Computed values

1. cubic gallium phosphide, Ga-site Sr: DFT-HSE06 (remark: not checked against measurements) highest stable charge 1 e, lowest stable charge -1 e
2. rhombohedral YOF (R-3m), Er on Y's site: DFT-HSE06 (remark: the carriers may be the host's own; a further charge may be stable) highest stable charge 0.00 e